First-principles data

WRu8 [I4/mmm]
functional: HSE06
B0: 353 GPa

Pb2ZnSnS4 [Pmm2]
functional: r2SCAN
E_f: -0.5 eV/atom

SiGe3N4O2 [P1, no. 1], biaxially strained by +1.5% in the (001) plane
functional: B1WC
calculated energy gap: 4.6 eV

Sc2S2Se [Immm], +1.5% shear strain between [001] and [100]
functional: SCAN+rVV10
energy relative to the unstrained structure: 0.712 meV atom⁻¹
shearing stress (τ): 0.573 GPa

scheelite-type calcium molybdenum oxide
functional: vdW-DF-cx
E_f: -2.8 eV/atom
experiment: formation enthalpy = -1546 kJ/mol (tetragonal, 298 K)

10H-carborundum [P3m1, no. 156]
functional: GLLB-SC
calculated direct band gap: 4.440 eV
experiment: SiC (3C, F-43m): smallest direct gap = 6.0 eV (298 K)

WTa2TiS8 [P2/m, no. 10]
functional: r2SCAN+D3(BJ)-ATM
calculated energy gap: 0.0 eV

KNaPuCl6 [Cm], +3% biaxial strain in the (001) plane
functional: HSE06
calculated energy gap: 3.2 eV